{"formula": "Si(001) 2×1 surface with the first layer replaced by Ge, without co-adsorbates", "case": "reaction SiH2CH3* → SiH(CH3)* + H* (decomposition of an adsorbed fragment; the group's H moves to a surface Ge atom that is three or more bonds from its site, and its Si atom bonds to a surface Ge atom that is two bonds from its site) at the two atoms of one dimer (Ge-SiH2CH3 and Ge-H), 2.36 nm² supercell", "xc": "rev-vdW-DF2//r2SCAN+rVV10", "remark": "not checked against measurements; a state with two lone dangling bonds may have a lower, spin-polarized form", "ΔE_rxn [eV]": 0.44}
{"formula": "OH-terminated amorphous Al2O3 (7.2 groups/nm²) bearing Ru(dmbd)(CO)2* formed from Ru(dmbd)(CO)3 by CO elimination", "case": "reaction Ru(dmbd)(CO)2* + H2 → RuH(CO)2(dmbd·H)*, surface cell area 1.11 nm²", "xc": "optB88-vdW//r2SCAN+rVV10", "remark": "not checked against measurements; one patch of a glass that a learned potential made; the slab has a lower form", "ΔE_r for forming the adsorbed products from the non-interacting reactants [eV]": -0.12}